Computed values

Calculations on monoclinic Pb$_{6}$S$_{3}$Sn$_{2}$Te$_{5}$ [Cm] with PET-MAD-S 1.6 (machine-learned potential) yield an E$_{form}$ of -0.49 eV atom⁻¹.
Calculations on cubic AuHf$_{4}$S$_{8}$ [F$\bar{4}$3m] with PET-OMat-S (machine-learned potential) yield an E$_{form}$ of -1.38 eV atom⁻¹.
With DFT-PBEsol, we obtain for Y3Se2 [R-3c] an E$_{form}$ of -1.39 eV atom⁻¹.
Calculations on vacancy-ordered double perovskite Cl$_{6}$Rb$_{2}$Sn with OFR2 yield an E$_{form}$ of -1.65 eV atom⁻¹. As measured, Cl6Rb2Sn (Fm-3m) has a formation enthalpy of -1529 kJ/mol (single crystal, 298 K).
Calculations on rhombohedral MoO$_{2}$Sc [R$\bar{3}$m] with OFR2 (remark: doubtful: it includes the strain energy of another functional's geometry) yield an E$_{form}$ of -2.20 eV atom⁻¹.
With TPSS, we obtain for orthorhombic Br$_{10}$RbS$_{2}$Ta$_{2}$Tl$_{3}$ [Pmm2] (remark: doubtful: it includes the strain energy of another functional's geometry) an E$_{form}$ of -1.04 eV atom⁻¹.
Calculations on tetragonal AgPd$_{2}$Ti$_{2}$ [P4/mbm] with DFT (r2SCAN) yield an E$_{form}$ of -0.39 eV atom⁻¹.
With rVV10, we obtain for a 2D form of trigonal CF$_{2}$Sc$_{2}$ [P$\bar{3}$m1] (1 layer) an E$_{form}$ of -2.52 eV atom⁻¹.
With r2SCAN-L, we obtain for orthorhombic Au$_{3}$Pt [Pmmm] (remark: doubtful: it includes the strain energy of another functional's geometry) an E$_{form}$ of 0.03 eV atom⁻¹.
Calculations on triclinic AgCa$_{4}$Mg$_{3}$Sr$_{4}$ [P1] with PET-OMat-S (machine-learned potential) yield an E$_{form}$ of -0.06 eV atom⁻¹.
Calculations on rhombohedral ScSe$_{2}$Y [R3m] with DFT (LDA) (remark: doubtful: it includes the strain energy of another functional's geometry) yield an E$_{form}$ of -1.80 eV atom⁻¹.
Calculations on Nb3W2Mo3 [P-1] with optB88-vdW (remark: doubtful: it includes the strain energy of another functional's geometry) yield an E$_{form}$ of -0.11 eV atom⁻¹.
With TM, we obtain for monoclinic Ga$_{4}$O$_{8}$Si [C2/m] (remark: doubtful: it includes the strain energy of another functional's geometry) an E$_{form}$ of -2.12 eV atom⁻¹.
Calculations on monoclinic S$_{4}$ScTa [P2/m] with r2SCAN-L (remark: doubtful: it includes the strain energy of another functional's geometry) yield an E$_{form}$ of -1.50 eV atom⁻¹.
With PET-OMAD-S (machine-learned potential), we obtain for monoclinic AgAu$_{2}$PdSn$_{16}$ [P2] an E$_{form}$ of -0.13 eV atom⁻¹.
Calculations on tetragonal CuPt$_{2}$W [P4/mmm] with DFT (r2SCAN) yield an E$_{form}$ of -0.27 eV atom⁻¹.
Calculations on orthorhombic GeNi$_{4}$Si$_{3}$ [Cmc2$_{1}$] with r2SCAN+rVV10 yield an E$_{form}$ of -0.42 eV atom⁻¹.
Calculations on monoclinic Al$_{3}$Mg$_{2}$Sb$_{3}$Te$_{3}$Zn [Cm] with hybrid DFT (HSE06) yield an E$_{form}$ of -0.55 eV atom⁻¹.
With LAK, we obtain for TaTi4Pt3 [Cmmm] (remark: doubtful: it includes the strain energy of another functional's geometry) an E$_{form}$ of -0.69 eV atom⁻¹.
Calculations on rhombohedral InPSZn [R3m] with DFT (r2SCAN) yield an E$_{form}$ of -0.62 eV atom⁻¹.
Calculations on monoclinic Al$_{4}$IrRh [C2/m] with MACE-MPA-0 (machine-learned potential) yield an E$_{form}$ of -0.76 eV atom⁻¹.
With hybrid DFT (HSE06), we obtain for rhombohedral Co$_{2}$NiPd$_{2}$ [R3m] (remark: doubtful: it includes the strain energy of another functional's geometry) an E$_{form}$ of -0.05 eV atom⁻¹.
With optB88-vdW, we obtain for trigonal In$_{2}$La$_{2}$NiPt$_{3}$ [P3m1] (remark: doubtful: it includes the strain energy of another functional's geometry) an E$_{form}$ of -0.75 eV atom⁻¹.
Calculations on monoclinic Br$_{2}$Cl$_{4}$CsLiTe [C2] with BLYP+D3(BJ) yield an E$_{form}$ of -1.48 eV atom⁻¹.